First-principles data

Calculations on a S-for-C substitution adjacent to a missing Si atom in 4H-SiC (4H polytype, charge 0, spin 1, on the hexagonal site of C and the hexagonal site of Si, about Cs symmetry) with r2SCAN on HSE06 geometries (remark: such values missed their lab check; not corrected for spin contamination) yield a spin-spin contribution to the zero-field splitting D of 2014 MHz and a magnitude of the zero-field splitting parameter E (spin-spin contribution only) of 257 MHz.